Calculated properties

## manganese thorium oxide Mn7ThO12 [Im-3, cubic]
PBEsol, harmonic results
lowest zone-centre optic phonon wavenumber calculated with PBEsol (negative when imaginary): 86 1/cm
PBEsol wavenumber of the highest mode at q = 0 with no LO-TO correction: 555 1/cm
PBEsol-calculated frequency of the lowest-lying cell-doubling phonon (negative for an unstable mode): 55 1/cm
PBEsol frequency of the most unstable phonon mode (negative, or 0 if no mode is unstable): 0 1/cm
PBEsol highest phonon frequency ω_max: 555 1/cm
average phonon frequency (PBEsol): 324 1/cm

## K2TeO3 [P31m]
PBEsol, harmonic results
lowest zone-centre optic phonon wavenumber calculated with PBEsol (negative when imaginary): 60 1/cm
PBEsol wavenumber of the highest mode at q = 0 with no LO-TO correction: 701 1/cm
PBEsol-calculated frequency of the lowest-lying cell-doubling phonon (negative for an unstable mode): 45 1/cm
PBEsol frequency of the most unstable phonon mode (negative, or 0 if no mode is unstable): 0 1/cm
PBEsol highest phonon frequency ω_max: 722 1/cm
average phonon frequency (PBEsol): 237 1/cm

## thallium lanthanum oxide TlLaO2 [R-3m, rhombohedral]
PBEsol, harmonic results
lowest zone-centre optic phonon wavenumber calculated with PBEsol (negative when imaginary): 33 1/cm
PBEsol wavenumber of the highest mode at q = 0 with no LO-TO correction: 457 1/cm
PBEsol-calculated frequency of the lowest-lying cell-doubling phonon (negative for an unstable mode): 15 1/cm
PBEsol frequency of the most unstable phonon mode (negative, or 0 if no mode is unstable): 0 1/cm
PBEsol highest phonon frequency ω_max: 529 1/cm
average phonon frequency (PBEsol): 201 1/cm

## calcium bismuth fluoride Ca2BiF7 [I4/mmm, tetragonal]
PBEsol, harmonic results
lowest zone-centre optic phonon wavenumber calculated with PBEsol (negative when imaginary): -140 1/cm
PBEsol wavenumber of the highest mode at q = 0 with no LO-TO correction: 429 1/cm
PBEsol-calculated frequency of the lowest-lying cell-doubling phonon (negative for an unstable mode): -145 1/cm
PBEsol frequency of the most unstable phonon mode (negative, or 0 if no mode is unstable): -145 1/cm
PBEsol highest phonon frequency ω_max: 462 1/cm

## cadmium metaborate [Ama2, orthorhombic]
PBEsol, harmonic results
lowest zone-centre optic phonon wavenumber calculated with PBEsol (negative when imaginary): 90 1/cm
PBEsol wavenumber of the highest mode at q = 0 with no LO-TO correction: 1098 1/cm
PBEsol-calculated frequency of the lowest-lying cell-doubling phonon (negative for an unstable mode): 76 1/cm
PBEsol frequency of the most unstable phonon mode (negative, or 0 if no mode is unstable): 0 1/cm
PBEsol highest phonon frequency ω_max: 1194 1/cm
average phonon frequency (PBEsol): 566 1/cm

## Cs2ThF6 [P-3m1]
PBEsol, harmonic results
lowest zone-centre optic phonon wavenumber calculated with PBEsol (negative when imaginary): -41 1/cm
PBEsol wavenumber of the highest mode at q = 0 with no LO-TO correction: 513 1/cm
PBEsol-calculated frequency of the lowest-lying cell-doubling phonon (negative for an unstable mode): 11 1/cm
PBEsol frequency of the most unstable phonon mode (negative, or 0 if no mode is unstable): -41 1/cm
PBEsol highest phonon frequency ω_max: 514 1/cm

## barium gold nitride Ba2AuN [P63/mmc, hexagonal]
PBEsol, harmonic results
lowest zone-centre optic phonon wavenumber calculated with PBEsol (negative when imaginary): 34 1/cm
PBEsol wavenumber of the highest mode at q = 0 with no LO-TO correction: 384 1/cm
PBEsol-calculated frequency of the lowest-lying cell-doubling phonon (negative for an unstable mode): 11 1/cm
PBEsol frequency of the most unstable phonon mode (negative, or 0 if no mode is unstable): -11 1/cm
PBEsol highest phonon frequency ω_max: 384 1/cm

## UNpSe5 [P42mc]
PBEsol, harmonic results
lowest zone-centre optic phonon wavenumber calculated with PBEsol (negative when imaginary): 38 1/cm
PBEsol wavenumber of the highest mode at q = 0 with no LO-TO correction: 226 1/cm
PBEsol-calculated frequency of the lowest-lying cell-doubling phonon (negative for an unstable mode): 24 1/cm
PBEsol frequency of the most unstable phonon mode (negative, or 0 if no mode is unstable): 0 1/cm
PBEsol highest phonon frequency ω_max: 226 1/cm
average phonon frequency (PBEsol): 128 1/cm